Relaxed structures from a DFT study of the reaction N-H* + N-Al(NH2)2* → (N)2Al(NH2)* + NH3 (condensation; following N-H* + AlMe3 → N-AlMe2* + CH4 and then N-AlMe2* + NH3 → N-AlMe(NH2)* + CH4 and then N-AlMe(NH2)* + NH3 → N-Al(NH2)2* + CH4; the grafted Al is bonded to one N and two NH2 of the surface) on β-Si3N4(0001) with 6.0 NH2 and 6.0 NH per nm²

They can include metastable forms, forms that only their symmetry keeps from distorting, and reference structures, such as a clean host or a free molecule. Many lattices were held, and may come from another functional. Learned potentials proposed many of the starting structures, and made any amorphous part.

A slab (1 Al, 48 H, 71 N and 45 Si atoms), relaxed in r2SCAN+rVV10 with the first 60 atoms held:
165
Lattice="13.1581 0 0 -6.5791 11.3953 0 0 0 25" pbc="T T F"
H 10.907 0.976 6
H 6.859 1.361 6
H 1.971 1.461 6
H 4.328 4.775 6
H 0.28 5.159 6
H 8.55 5.26 6
H -2.251 8.573 6
H 6.859 8.958 6
H 1.971 9.058 6
H 4.546 1.866 6.36
H -0.657 2.727 6.36
H 9.268 3.005 6.359
H -2.033 5.664 6.36
H 5.922 6.525 6.36
H 2.69 6.803 6.359
H 4.546 9.463 6.36
H -0.657 10.323 6.36
H -3.89 10.602 6.359
N 8.772 0 7.197
Si 10.487 0.212 7.197
Si 7.731 1.378 7.197
Si 1.52 2.207 7.197
N -0.203 2.392 7.197
N 4.609 2.426 7.197
N 8.752 2.779 7.197
N 2.193 3.798 7.197
Si 3.908 4.011 7.197
Si 1.152 5.177 7.197
Si 8.099 6.006 7.197
N -1.97 6.225 7.197
N 6.376 6.19 7.197
N 2.173 6.577 7.197
N -4.386 7.597 7.197
Si -2.672 7.809 7.197
Si 7.731 8.975 7.197
Si 1.52 9.804 7.197
N -0.203 9.989 7.197
N 4.609 10.023 7.197
N -4.406 10.375 7.197
N 4.386 0 8.649
N 10.985 1.02 8.649
N 1.97 1.372 8.649
N 6.782 1.406 8.649
Si 5.059 1.591 8.649
Si -1.152 2.42 8.649
Si 9.251 3.586 8.649
N -2.193 3.798 8.649
N 4.406 4.818 8.649
N 0.203 5.205 8.649
N 8.549 5.171 8.649
Si -1.52 5.39 8.649
Si 5.427 6.218 8.649
Si 2.672 7.384 8.649
N 4.386 7.597 8.649
N -2.173 8.617 8.649
N 1.97 8.969 8.649
N 6.782 9.003 8.649
Si 5.059 9.188 8.649
Si -1.152 10.017 8.649
Si -3.908 11.183 8.649
N 8.769 0.003 10.119
Si 10.492 0.203 10.094
Si 7.737 1.393 10.099
Si 1.509 2.206 10.101
N -0.212 2.398 10.089
N 4.61 2.407 10.098
N 8.757 2.795 10.093
N 2.195 3.797 10.132
Si 3.916 4.002 10.11
Si 1.158 5.186 10.102
Si 8.092 6.008 10.098
N -1.955 6.215 10.096
N 6.366 6.197 10.1
N 2.182 6.585 10.094
N -4.383 7.601 10.128
Si -2.663 7.797 10.101
Si 7.731 8.981 10.097
Si 1.508 9.809 10.093
N -0.219 9.983 10.1
N 4.612 10.012 10.099
N -4.406 10.385 10.098
N 10.988 1.019 11.528
N 6.785 1.413 11.547
Si -1.16 2.412 11.546
Si 9.256 3.608 11.548
N 8.577 5.192 11.54
Si 2.676 7.397 11.547
N 1.97 8.975 11.54
N 6.773 8.985 11.545
N 1.95 1.364 11.555
Si 5.066 1.563 11.551
N -2.183 3.803 11.643
N 4.411 4.804 11.572
N 0.224 5.233 11.563
Si -1.498 5.39 11.56
Si 5.423 6.218 11.565
N 4.383 7.602 11.633
N -2.168 8.592 11.563
Si 5.046 9.21 11.588
Si -1.151 9.989 11.57
Si -3.926 11.182 11.567
N -2.2 11.367 11.665
N -0.154 2.428 12.927
N 4.544 2.402 12.937
N 8.74 2.753 12.931
N 6.424 6.202 12.95
N 2.185 6.54 12.949
Si 10.505 0.228 12.994
Si 7.729 1.38 12.999
Si 1.537 2.215 13.007
Si 3.912 3.981 13.018
Si 1.163 5.168 13.021
Si 8.111 5.989 13.008
N -2.014 6.249 12.95
Si -2.692 7.814 13.017
Si 7.694 8.924 12.987
Si 1.583 9.843 12.975
N -0.127 9.991 12.955
N 4.568 10.047 12.988
N -4.456 10.311 12.96
N 8.788 0.03 13.125
N 2.198 3.799 13.148
N 8.757 7.585 13.168
H 4.093 1.766 13.597
H 9.519 2.652 13.591
H -0.486 3.123 13.597
H -2.441 5.609 13.623
H -3.677 10.222 13.619
H -0.447 10.701 13.619
H 5.946 5.686 13.704
H 2.885 6.633 13.689
N 10.869 1.234 14.355
N 6.739 1.272 14.415
N 2.107 1.395 14.421
N 4.575 4.677 14.448
N 0.169 5.091 14.431
N 8.657 5.17 14.422
N -2.278 8.741 14.417
N 2.222 9.057 14.423
H 1.831 0.431 14.548
H 11.845 1.466 14.486
H 6.054 2.007 14.536
H 8.38 4.205 14.541
H -1.301 8.973 14.537
N 6.649 8.96 14.45
H -0.512 5.824 14.571
H 1.845 8.124 14.567
Al 4.491 9.127 14.614
H 4.244 5.593 14.777
H 6.823 9.836 14.944
H 6.971 8.225 15.077
H 10.476 0.838 15.204
H 4.624 4.024 15.22
H 2.017 9.635 15.237
H 7.266 1.116 15.265
H 2.032 1.926 15.278
H 0.655 4.852 15.285
H 8.585 5.694 15.284
N 4.275 7.394 15.278
H -2.69 8.41 15.279
H 5.115 7.024 15.717
H 3.568 7.385 16.011
N 4.444 10.231 16.106
H 5.058 11.025 16.236
H 4.42 9.735 16.991

A slab (1 Al, 48 H, 71 N and 45 Si atoms), relaxed in r2SCAN+rVV10 with the first 60 atoms held:
165
Lattice="13.1581 0 0 -6.5791 11.3953 0 0 0 25" pbc="T T F"
H 10.907 0.976 6
H 6.859 1.361 6
H 1.971 1.461 6
H 4.328 4.775 6
H 0.28 5.159 6
H 8.55 5.26 6
H -2.251 8.573 6
H 6.859 8.958 6
H 1.971 9.058 6
H 4.546 1.866 6.36
H -0.657 2.727 6.36
H 9.268 3.005 6.359
H -2.033 5.664 6.36
H 5.922 6.525 6.36
H 2.69 6.803 6.359
H 4.546 9.463 6.36
H -0.657 10.323 6.36
H -3.89 10.602 6.359
N 8.772 0 7.197
Si 10.487 0.212 7.197
Si 7.731 1.378 7.197
Si 1.52 2.207 7.197
N -0.203 2.392 7.197
N 4.609 2.426 7.197
N 8.752 2.779 7.197
N 2.193 3.798 7.197
Si 3.908 4.011 7.197
Si 1.152 5.177 7.197
Si 8.099 6.006 7.197
N -1.97 6.225 7.197
N 6.376 6.19 7.197
N 2.173 6.577 7.197
N -4.386 7.597 7.197
Si -2.672 7.809 7.197
Si 7.731 8.975 7.197
Si 1.52 9.804 7.197
N -0.203 9.989 7.197
N 4.609 10.023 7.197
N -4.406 10.375 7.197
N 4.386 0 8.649
N 10.985 1.02 8.649
N 1.97 1.372 8.649
N 6.782 1.406 8.649
Si 5.059 1.591 8.649
Si -1.152 2.42 8.649
Si 9.251 3.586 8.649
N -2.193 3.798 8.649
N 4.406 4.818 8.649
N 0.203 5.205 8.649
N 8.549 5.171 8.649
Si -1.52 5.39 8.649
Si 5.427 6.218 8.649
Si 2.672 7.384 8.649
N 4.386 7.597 8.649
N -2.173 8.617 8.649
N 1.97 8.969 8.649
N 6.782 9.003 8.649
Si 5.059 9.188 8.649
Si -1.152 10.017 8.649
Si -3.908 11.183 8.649
N 8.768 0 10.124
Si 10.489 0.207 10.092
Si 7.739 1.391 10.097
Si 1.507 2.211 10.099
N -0.214 2.398 10.086
N 4.608 2.407 10.091
N 8.753 2.799 10.096
N 2.192 3.799 10.132
Si 3.909 4.001 10.107
Si 1.156 5.197 10.11
Si 8.092 6.007 10.099
N -1.961 6.217 10.093
N 6.365 6.191 10.102
N 2.188 6.587 10.097
N -4.388 7.601 10.134
Si -2.666 7.797 10.1
Si 7.728 8.983 10.102
Si 1.514 9.797 10.097
N -0.218 9.975 10.102
N 4.614 10.02 10.09
N -4.409 10.387 10.098
N 10.978 1.04 11.522
N 6.785 1.417 11.546
Si 5.065 1.56 11.536
Si -1.161 2.43 11.541
N 8.568 5.194 11.548
N 1.982 8.97 11.542
N 1.946 1.37 11.555
Si 9.255 3.612 11.551
N -2.19 3.813 11.643
N 4.416 4.787 11.579
N 0.216 5.225 11.562
Si -1.494 5.397 11.559
Si 5.41 6.209 11.556
Si 2.659 7.353 11.607
N 4.389 7.597 11.624
N -2.183 8.596 11.566
N 6.766 8.991 11.554
Si 5.032 9.202 11.567
Si -1.152 9.983 11.569
Si -3.922 11.192 11.559
N -2.195 11.366 11.655
N -0.167 2.441 12.93
N 4.532 2.395 12.916
N 8.739 2.756 12.941
N -2.047 6.258 12.938
N 4.536 10.064 12.945
Si 10.496 0.252 12.98
Si 7.722 1.385 12.999
Si 1.521 2.228 13.004
Si 3.869 3.965 13.01
Si 1.193 5.248 13.027
Si 8.108 5.994 13.016
N 6.401 6.137 12.972
N 2.233 6.551 13.015
Si -2.721 7.821 13.017
Si 7.681 8.965 13
Si 1.585 9.851 12.957
N -0.126 9.988 12.96
N -4.439 10.323 12.952
N 8.781 0.04 13.135
N 2.173 3.811 13.156
N 8.715 7.602 13.193
H 4.064 1.761 13.567
H 9.515 2.651 13.603
H -0.461 3.192 13.563
H 5.987 5.443 13.612
H -2.435 5.613 13.627
H -3.662 10.23 13.612
H -0.442 10.71 13.614
H 3.575 6.87 14.124
H 2.007 8 14.234
H 5.236 6.893 14.325
N 10.908 1.194 14.372
N 6.719 1.264 14.405
N 2.105 1.4 14.411
H 11.876 1.497 14.393
N 0.135 5.089 14.407
N 8.651 5.174 14.431
N -2.295 8.745 14.417
N 2.235 9.006 14.387
H 1.851 0.43 14.526
H 5.959 1.927 14.473
H 8.419 4.196 14.534
N 4.561 4.519 14.522
H -1.313 8.971 14.515
N 6.627 9.118 14.461
Al 4.351 9.184 14.541
H -0.521 5.846 14.55
N 4.37 7.298 14.694
H 6.715 10.092 14.755
H 4.991 3.745 15.012
H 3.913 4.973 15.149
H 10.684 0.693 15.227
H 7.027 8.558 15.213
H 1.76 9.338 15.224
H 7.229 1.181 15.276
H 2.012 1.922 15.273
H 0.629 4.883 15.267
H 8.564 5.687 15.297
H -2.681 8.394 15.284
H 4.275 7.032 15.67
N 4.374 9.94 16.197
H 5.183 10.29 16.687
H 3.557 10.126 16.76

A slab (1 Al, 45 H, 70 N and 45 Si atoms), relaxed in r2SCAN+rVV10 with the first 60 atoms held:
161
Lattice="13.1581 0 0 -6.5791 11.3953 0 0 0 25" pbc="T T F"
H 10.907 0.976 6
H 6.859 1.361 6
H 1.971 1.461 6
H 4.328 4.775 6
H 0.28 5.159 6
H 8.55 5.26 6
H -2.251 8.573 6
H 6.859 8.958 6
H 1.971 9.058 6
H 4.546 1.866 6.36
H -0.657 2.727 6.36
H 9.268 3.005 6.359
H -2.033 5.664 6.36
H 5.922 6.525 6.36
H 2.69 6.803 6.359
H 4.546 9.463 6.36
H -0.657 10.323 6.36
H -3.89 10.602 6.359
N 8.772 0 7.197
Si 10.487 0.212 7.197
Si 7.731 1.378 7.197
Si 1.52 2.207 7.197
N -0.203 2.392 7.197
N 4.609 2.426 7.197
N 8.752 2.779 7.197
N 2.193 3.798 7.197
Si 3.908 4.011 7.197
Si 1.152 5.177 7.197
Si 8.099 6.006 7.197
N -1.97 6.225 7.197
N 6.376 6.19 7.197
N 2.173 6.577 7.197
N -4.386 7.597 7.197
Si -2.672 7.809 7.197
Si 7.731 8.975 7.197
Si 1.52 9.804 7.197
N -0.203 9.989 7.197
N 4.609 10.023 7.197
N -4.406 10.375 7.197
N 4.386 0 8.649
N 10.985 1.02 8.649
N 1.97 1.372 8.649
N 6.782 1.406 8.649
Si 5.059 1.591 8.649
Si -1.152 2.42 8.649
Si 9.251 3.586 8.649
N -2.193 3.798 8.649
N 4.406 4.818 8.649
N 0.203 5.205 8.649
N 8.549 5.171 8.649
Si -1.52 5.39 8.649
Si 5.427 6.218 8.649
Si 2.672 7.384 8.649
N 4.386 7.597 8.649
N -2.173 8.617 8.649
N 1.97 8.969 8.649
N 6.782 9.003 8.649
Si 5.059 9.188 8.649
Si -1.152 10.017 8.649
Si -3.908 11.183 8.649
N 8.775 0 10.132
Si 10.494 0.194 10.09
Si 7.74 1.389 10.103
Si 1.505 2.208 10.101
N -0.221 2.395 10.098
N 4.622 2.413 10.096
N 8.76 2.795 10.099
N 2.193 3.798 10.132
Si 3.916 3.995 10.102
Si 1.16 5.19 10.1
Si 8.085 6.009 10.101
N -1.963 6.214 10.093
N 6.362 6.179 10.093
N 2.172 6.594 10.094
N 8.77 7.599 10.131
Si -2.669 7.801 10.101
Si 7.731 8.989 10.112
Si 1.509 9.801 10.109
N -0.215 9.99 10.087
N 4.615 10.005 10.099
N -4.402 10.39 10.091
N 10.973 1.023 11.545
Si 5.412 6.195 11.549
Si -1.163 10.011 11.542
Si -3.903 11.2 11.545
N 4.391 0.009 11.627
N 1.94 1.373 11.557
N 6.808 1.424 11.564
Si 5.087 1.589 11.558
Si -1.17 2.42 11.552
Si 9.244 3.61 11.555
N 4.415 4.785 11.561
N 0.214 5.209 11.555
N 8.532 5.184 11.562
Si -1.504 5.396 11.554
Si 2.663 7.405 11.556
N 4.382 7.57 11.611
N -2.168 8.604 11.55
N 1.953 8.98 11.568
N 6.794 9.013 11.571
Si 5.064 9.159 11.568
N -2.195 3.81 11.654
Si 10.463 0.136 12.932
N 4.563 2.444 12.944
N 8.753 2.722 12.934
N 6.417 6.227 12.937
N -2.018 6.262 12.936
N 2.176 6.515 12.932
N -0.161 10.029 12.91
N 4.536 9.986 12.93
N -4.368 10.32 12.92
Si 7.728 1.355 13.036
Si 1.532 2.2 13.021
N -0.181 2.418 12.961
Si 3.893 4.015 13.021
Si 1.149 5.161 13.013
Si 8.114 6.029 13.018
Si -2.68 7.839 13.019
Si 7.722 8.988 13.045
Si 1.521 9.789 13.062
N 2.185 3.788 13.184
N -4.384 7.61 13.193
N 2.204 11.392 13.196
H 4.146 1.805 13.622
H -0.464 3.176 13.591
H -2.423 5.626 13.622
H 2.912 6.504 13.638
H 6.063 6.898 13.619
H -3.613 10.282 13.605
H -0.538 10.634 13.636
H 9.358 2.908 13.725
H 12.116 1.201 14.2
N 2.075 1.355 14.424
N 4.333 4.918 14.429
N 0.135 5.084 14.417
N 8.644 5.178 14.439
N -2.22 8.729 14.427
H 1.795 0.389 14.531
N 11.322 0.592 14.462
N 6.769 1.309 14.453
H -0.523 5.842 14.542
H 1.488 8.009 14.535
N 1.759 8.985 14.548
N 6.754 9.095 14.454
H 6.05 1.989 14.641
H 8.168 4.307 14.639
H 5.316 5.121 14.555
H -1.235 8.895 14.591
Al 5.203 10.003 14.639
H 2.643 9.083 15.044
H 10.798 1.05 15.201
H 7.115 0.826 15.267
H 1.988 1.869 15.291
H 3.912 4.584 15.287
H 0.641 4.896 15.273
H 8.642 5.767 15.263
H -2.689 8.44 15.276
H 7.251 8.778 15.279
N 4.38 9.592 16.185
H 4.537 8.732 16.691
H 3.739 10.168 16.709

A slab (1 Al, 45 H, 70 N and 45 Si atoms), relaxed in r2SCAN+rVV10 with the first 60 atoms held:
161
Lattice="13.1581 0 0 -6.5791 11.3953 0 0 0 25" pbc="T T F"
H 10.907 0.976 6
H 6.859 1.361 6
H 1.971 1.461 6
H 4.328 4.775 6
H 0.28 5.159 6
H 8.55 5.26 6
H -2.251 8.573 6
H 6.859 8.958 6
H 1.971 9.058 6
H 4.546 1.866 6.36
H -0.657 2.727 6.36
H 9.268 3.005 6.359
H -2.033 5.664 6.36
H 5.922 6.525 6.36
H 2.69 6.803 6.359
H 4.546 9.463 6.36
H -0.657 10.323 6.36
H -3.89 10.602 6.359
N 8.772 0 7.197
Si 10.487 0.212 7.197
Si 7.731 1.378 7.197
Si 1.52 2.207 7.197
N -0.203 2.392 7.197
N 4.609 2.426 7.197
N 8.752 2.779 7.197
N 2.193 3.798 7.197
Si 3.908 4.011 7.197
Si 1.152 5.177 7.197
Si 8.099 6.006 7.197
N -1.97 6.225 7.197
N 6.376 6.19 7.197
N 2.173 6.577 7.197
N -4.386 7.597 7.197
Si -2.672 7.809 7.197
Si 7.731 8.975 7.197
Si 1.52 9.804 7.197
N -0.203 9.989 7.197
N 4.609 10.023 7.197
N -4.406 10.375 7.197
N 4.386 0 8.649
N 10.985 1.02 8.649
N 1.97 1.372 8.649
N 6.782 1.406 8.649
Si 5.059 1.591 8.649
Si -1.152 2.42 8.649
Si 9.251 3.586 8.649
N -2.193 3.798 8.649
N 4.406 4.818 8.649
N 0.203 5.205 8.649
N 8.549 5.171 8.649
Si -1.52 5.39 8.649
Si 5.427 6.218 8.649
Si 2.672 7.384 8.649
N 4.386 7.597 8.649
N -2.173 8.617 8.649
N 1.97 8.969 8.649
N 6.782 9.003 8.649
Si 5.059 9.188 8.649
Si -1.152 10.017 8.649
Si -3.908 11.183 8.649
N 8.775 0 10.132
Si 10.494 0.194 10.09
Si 7.739 1.389 10.104
Si 1.505 2.208 10.101
N -0.221 2.395 10.098
N 4.622 2.413 10.096
N 8.76 2.795 10.099
N 2.193 3.798 10.131
Si 3.916 3.995 10.102
Si 1.16 5.19 10.1
Si 8.086 6.009 10.101
N -1.963 6.214 10.093
N 6.362 6.18 10.093
N 2.172 6.593 10.094
N 8.769 7.599 10.131
Si -2.669 7.801 10.101
Si 7.731 8.989 10.112
Si 1.509 9.801 10.109
N -0.215 9.99 10.087
N 4.615 10.005 10.099
N -4.402 10.39 10.091
N 10.974 1.023 11.545
Si 5.412 6.195 11.549
Si -1.164 10.011 11.541
Si -3.903 11.201 11.545
N 4.391 0.009 11.628
N 1.94 1.373 11.557
N 6.808 1.423 11.564
Si 5.087 1.589 11.558
Si -1.17 2.42 11.552
Si 9.244 3.61 11.555
N 4.415 4.785 11.561
N 0.214 5.21 11.555
N 8.532 5.184 11.561
Si -1.504 5.396 11.554
Si 2.664 7.405 11.556
N 4.382 7.57 11.612
N -2.168 8.604 11.55
N 1.953 8.98 11.568
N 6.794 9.014 11.571
Si 5.064 9.159 11.568
N -2.195 3.81 11.654
Si 10.463 0.137 12.932
N 4.563 2.444 12.944
N 8.752 2.723 12.933
N 6.417 6.226 12.937
N -2.017 6.261 12.935
N 2.176 6.516 12.932
N -0.161 10.028 12.909
N 4.537 9.987 12.93
N -4.368 10.32 12.92
Si 7.728 1.355 13.037
Si 1.531 2.2 13.021
N -0.181 2.419 12.961
Si 3.893 4.015 13.021
Si 1.149 5.161 13.013
Si 8.114 6.029 13.018
Si -2.68 7.839 13.019
Si 7.723 8.988 13.045
Si 1.522 9.789 13.061
N 2.184 3.788 13.184
N -4.384 7.61 13.193
N 2.204 11.392 13.195
H 4.142 1.805 13.62
H -0.464 3.177 13.591
H -2.421 5.626 13.623
H 2.912 6.505 13.638
H 6.063 6.897 13.619
H -3.612 10.282 13.604
H -0.541 10.629 13.636
H 9.35 2.916 13.728
H 12.113 1.202 14.204
N 2.075 1.354 14.423
N 4.332 4.918 14.43
N 0.136 5.085 14.417
N 8.642 5.177 14.44
N -2.219 8.727 14.428
H 1.793 0.388 14.53
N 11.319 0.593 14.463
N 6.776 1.315 14.457
H -0.521 5.844 14.544
H 1.488 8.01 14.536
N 1.758 8.986 14.549
N 6.756 9.097 14.455
H 6.043 1.979 14.642
H 8.162 4.309 14.642
H 5.315 5.117 14.559
H -1.233 8.887 14.593
Al 5.204 10.002 14.639
H 2.642 9.086 15.046
H 10.792 1.05 15.2
H 7.097 0.8 15.261
H 1.988 1.868 15.291
H 3.908 4.586 15.286
H 0.641 4.894 15.273
H 8.645 5.768 15.262
H -2.69 8.439 15.275
H 7.252 8.779 15.28
N 4.384 9.589 16.188
H 4.538 8.726 16.687
H 3.743 10.163 16.715

A slab (1 Al, 45 H, 70 N and 45 Si atoms), relaxed in r2SCAN+rVV10 with the first 60 atoms held:
161
Lattice="13.1581 0 0 -6.5791 11.3953 0 0 0 25" pbc="T T F"
H 10.907 0.976 6
H 6.859 1.361 6
H 1.971 1.461 6
H 4.328 4.775 6
H 0.28 5.159 6
H 8.55 5.26 6
H -2.251 8.573 6
H 6.859 8.958 6
H 1.971 9.058 6
H 4.546 1.866 6.36
H -0.657 2.727 6.36
H 9.268 3.005 6.359
H -2.033 5.664 6.36
H 5.922 6.525 6.36
H 2.69 6.803 6.359
H 4.546 9.463 6.36
H -0.657 10.323 6.36
H -3.89 10.602 6.359
N 8.772 0 7.197
Si 10.487 0.212 7.197
Si 7.731 1.378 7.197
Si 1.52 2.207 7.197
N -0.203 2.392 7.197
N 4.609 2.426 7.197
N 8.752 2.779 7.197
N 2.193 3.798 7.197
Si 3.908 4.011 7.197
Si 1.152 5.177 7.197
Si 8.099 6.006 7.197
N -1.97 6.225 7.197
N 6.376 6.19 7.197
N 2.173 6.577 7.197
N -4.386 7.597 7.197
Si -2.672 7.809 7.197
Si 7.731 8.975 7.197
Si 1.52 9.804 7.197
N -0.203 9.989 7.197
N 4.609 10.023 7.197
N -4.406 10.375 7.197
N 4.386 0 8.649
N 10.985 1.02 8.649
N 1.97 1.372 8.649
N 6.782 1.406 8.649
Si 5.059 1.591 8.649
Si -1.152 2.42 8.649
Si 9.251 3.586 8.649
N -2.193 3.798 8.649
N 4.406 4.818 8.649
N 0.203 5.205 8.649
N 8.549 5.171 8.649
Si -1.52 5.39 8.649
Si 5.427 6.218 8.649
Si 2.672 7.384 8.649
N 4.386 7.597 8.649
N -2.173 8.617 8.649
N 1.97 8.969 8.649
N 6.782 9.003 8.649
Si 5.059 9.188 8.649
Si -1.152 10.017 8.649
Si -3.908 11.183 8.649
N 8.764 0.004 10.112
Si 10.482 0.211 10.09
Si 7.731 1.39 10.1
Si 1.511 2.198 10.104
N -0.211 2.393 10.089
N 4.609 2.404 10.106
N 8.749 2.795 10.092
N 2.193 3.788 10.127
Si 3.911 3.999 10.104
Si 1.155 5.175 10.097
Si 8.093 6.007 10.099
N -1.959 6.218 10.093
N 6.365 6.195 10.099
N 2.188 6.572 10.09
N -4.379 7.599 10.131
Si -2.659 7.804 10.106
Si 7.74 8.981 10.089
Si 1.51 9.807 10.1
N -0.222 9.983 10.112
N 4.612 10.024 10.085
N -4.393 10.383 10.105
N 10.966 1.048 11.517
Si -1.163 2.421 11.542
N 0.199 5.182 11.538
N 8.566 5.186 11.543
Si 2.671 7.389 11.543
N 1.997 8.977 11.526
N 6.771 8.974 11.518
N 1.958 1.355 11.56
N 6.78 1.41 11.55
Si 5.063 1.581 11.577
Si 9.245 3.6 11.551
N 10.961 3.803 11.647
N 4.386 4.823 11.556
Si -1.512 5.385 11.55
Si 5.415 6.221 11.557
N -2.169 8.6 11.573
Si 5.052 9.22 11.557
Si -1.121 9.984 11.608
Si -3.92 11.168 11.588
N 4.386 7.614 11.657
N -2.188 11.369 11.725
N -0.167 2.399 12.933
N 8.727 2.744 12.938
N -2.018 6.248 12.942
N 6.42 6.189 12.936
N 2.156 6.503 12.91
N 4.611 10.107 12.934
Si 10.493 0.255 12.975
Si 7.728 1.355 12.997
Si 1.527 2.203 13.008
N 4.572 2.478 12.962
Si 3.867 4.039 13.013
Si 1.126 5.159 13.002
Si 8.103 5.973 13.014
Si -2.7 7.811 13.019
Si 7.665 8.891 12.969
Si 1.658 9.78 13.028
N -0.075 9.932 12.998
N -4.492 10.29 12.975
N 8.791 0.02 13.101
N 2.168 3.794 13.138
N 8.747 7.572 13.175
H 4.121 1.846 13.628
H 9.495 2.676 13.61
H -0.51 3.069 13.621
H -2.428 5.604 13.62
H -3.719 10.194 13.64
H 5.865 5.868 13.738
H 2.246 7.12 13.72
H -0.386 10.653 13.656
N 2.474 8.938 14.309
N 6.738 1.232 14.41
N 10.888 1.158 14.405
N 2.116 1.395 14.42
N 0.152 5.109 14.426
N 8.641 5.159 14.434
N -2.29 8.731 14.423
N 6.522 8.829 14.375
N 4.428 4.85 14.454
H -1.313 8.966 14.539
Al 4.331 9.14 14.46
H 1.833 0.436 14.562
H 11.868 1.342 14.572
H 6.046 1.951 14.561
H 8.365 4.195 14.565
H -0.515 5.855 14.567
H 3.75 5.43 14.932
H 6.671 9.674 14.93
H 6.801 8.049 14.968
H 4.901 4.254 15.122
H 1.914 8.664 15.109
H 10.439 0.803 15.241
H 7.241 1.002 15.257
H 2.06 1.936 15.272
H 0.654 4.884 15.275
H 8.607 5.692 15.291
H -2.703 8.402 15.286
N 4.544 9.152 16.251
H 5.385 9.067 16.801
H 3.753 9.245 16.871
